| Compound | Symmetry | Method | Result |
|---|---|---|---|
| InAg7Se4 | C2/m | DFT-PBEsol | volume 22.7 Å^3/atom |
| Zr2S3Se | #156 | rev-vdW-DF2 | formation energy from the elements -1.62 eV per atom |